| crystal | case | functional | remark | activation energy of permeability (peak of the lowest-barrier path across the glass, gas-phase reference) [eV] | E$_{a}$ for diffusion (highest transition state on the easiest route through the glass vs. the most stable site) [eV] |
|---|---|---|---|---|---|
| densified a-SiO$_{2}$ | one H2O molecule, at the migration bottleneck of one glass model, inside a ring with 7 Si and 7 O members, centred 2.16 Å from the nearest atom before gas insertion, tightest contact 1.87 Å from guest H to host O | PBE0-D3(BJ) on r²SCAN+rVV10 geometries | not checked against measurements; the glass is a bond-switching model; a lower path may be missing | 0.81 | 1.16 |